First-principles data

Formula, Method, Remark, VBM of the film relative to the substrate [eV], CBM of the film relative to the substrate [eV]
PrSF(001)/BAs(110) heterojunction, r²SCAN+rVV10 with HSE06 band edges, 4f levels left out, -2.16, -1.83
cubic ZnS(100)/ZnGa₂S₄(100) heterojunction, r²SCAN+rVV10 with HSE06 band edges, -, 0.212, 0.0430
"hexagonal CdSe(101̄0)/PbS(100) heterojunction, lattice match 2", r²SCAN+rVV10 with HSE06 band edges, -, -0.769, 0.245
R-3m Bi2Te2Se(0001) on P-4m2 Si3Ge(112) [diamond structure (110)], r²SCAN+rVV10 with HSE06 band edges, -, -0.356, -0.884
Ba₂ZrS₄(001)/AlP(100) heterojunction, r²SCAN+rVV10 with HSE06 band edges, -, -1.31, -2.21
XeF₄(102̄)/Li₂S(110) heterojunction, r²SCAN+rVV10 with HSE06 band edges, -, -1.76, -1.44
Fd-3m Y2Ti2O7(110) on Cc Cu2GeS3(010), r²SCAN+rVV10 with HSE06 band edges, -, -2.07, 1.20
Ge₂Sb₂Te₅(0001)/SrS₂(100) heterojunction, r²SCAN+rVV10 with HSE06 band edges, -, 0.352, -1.69
BeTe(110)/CuInS₂(110) heterojunction, r²SCAN+rVV10 with HSE06 band edges, -, 0.527, 1.72
"AgBr(111)/InP(111)A heterojunction, lattice match 4", r²SCAN+rVV10 with HSE06 band edges, -, -0.746, -0.184
InSb(110)/ZnSnSb₂(110) heterojunction, r²SCAN+rVV10 with HSE06 band edges, -, -0.0464, -0.320
Na₂Se(111)/InP(110) heterojunction, r²SCAN+rVV10 with HSE06 band edges, -, -0.720, 0.845
AlP(110)/MgBr₂(0001) heterojunction, r²SCAN+rVV10 with HSE06 band edges, -, 1.70, -1.49
Ima2 Sr2In2O5(100) on P3121 Te(10-10), r²SCAN+rVV10 with HSE06 band edges, -, -1.89, -0.00562
"AgGaS₂(101)/Si(111) heterojunction, lattice match 2", r²SCAN+rVV10 with HSE06 band edges, -, -1.11, 0.0440
P-4m2 AlGaAs2(112) [zincblende (110)] on R-3 CaSnO3(10-14), r²SCAN+rVV10 with HSE06 band edges, -, 3.17, 0.119
BaPbO₃(001)/cubic SrZrO₃(110) heterojunction, r²SCAN+rVV10 with HSE06 band edges, -, 0.107, -4.22
GaAs(110)/Sb₂AsS₂(201̄) heterojunction, r²SCAN+rVV10 with HSE06 band edges, -, -0.941, -0.242
"HfS₂(0001)/GaGeTe(0001) heterojunction, lattice match 2", r²SCAN+rVV10 with HSE06 band edges, -, -1.56, -0.519
BaO(100)/InSb(110) heterojunction, r²SCAN+rVV10 with HSE06 band edges, -, -1.83, 1.31
BaO₂(110)/TiO₂(110) (P4₂/mnm) heterojunction, r²SCAN+rVV10 with HSE06 band edges, -, 1.74, 2.23
"R-3c IrF3(01-12) on Pnma SrCO3(101), fit 2", r²SCAN+rVV10 with HSE06 band edges, -, 1.65, -1.52
BaWO₄(001)/LiF(100) heterojunction, r²SCAN+rVV10 with HSE06 band edges, -, 1.39, -4.24
P63/mmc MoSe2(0001) on Pnma BaBr2(001), r²SCAN+rVV10 with HSE06 band edges, -, 1.21, -2.59
SrGd₂O₄(100)/MgTe₂O₅(010) heterojunction, r²SCAN+rVV10 with HSE06 band edges, 4f levels left out, -0.567, 1.25
Pm-3m ScF3(110) on I-42d CuGaS2(101), r²SCAN+rVV10 with HSE06 band edges, -, -5.40, 1.21
P-4m2 AlGaAs2(100) [zincblende (110)] on F-43m AlAs(110), r²SCAN+rVV10 with HSE06 band edges, -, 0.327, 0.0968
AlN(0001)A/ε-GaSe(0001) heterojunction, r²SCAN+rVV10 with HSE06 band edges, -, -2.93, 0.932
I41/amd ScPO4(110) on C2/c Ta2O5(100), r²SCAN+rVV10 with HSE06 band edges, -, -0.309, 1.71
P-3m1 Ba3MgNb2O9(0001) on P63/mmc MoSe2(0001), r²SCAN+rVV10 with HSE06 band edges, -, 0.152, 3.01
ZnSnF₆(011̄2)/c-BN(110) heterojunction, r²SCAN+rVV10 with HSE06 band edges, -, -3.14, -2.60
P4/nmm LaCuOS(001) on Imma Zn2SnO4(001) [spinel (100)], r²SCAN+rVV10 with HSE06 band edges, -, 1.82, 1.86